Formula; System; Theory; Remark; Result
fluorine-doped silicate glass (SiOF) with 7 at% F (Si36F8O68 supercell); one triplet O2 molecule, site of lowest insertion energy in one supercell, nearest atom of the unperturbed glass 3.15 Å from its center, tightest contact O–O 3.05 Å, thermal motion neglected; r²SCAN+rVV10; "the glass is a bond-switching model; the search can miss sites where the gas takes an electron or reacts"; "highest harmonic frequency of the guest (host atoms fixed) 1630 cm-1; harmonic vibrational frequency of the guest's 2nd highest mode with the glass atoms frozen 100 cm-1; 3rd highest harmonic frequency of the guest (host atoms fixed) 70 cm-1; ω_harm of the guest (4th highest mode, fixed host) 60 cm-1; ω_harm of the guest (5th highest mode, fixed host) 50 cm-1; ω_harm of the guest (6th highest mode, fixed host) 40 cm-1"
intermediate of the gas-phase ligand exchange Ir(acac)(CO)2 + SiH2I2 → IrI(CO)2 + SiH2IOC(CH3)(CHC(CH3)(O)); "singlet, with both the old and the new bonds; acac: acetylacetonate"; ωB97X-D3(BJ); -; "S − ΣS(free reactants) at 298 K, 1 bar -165.7 J/(mol K); sum of Hirshfeld charges on the atoms of the first reactant 0.07 e"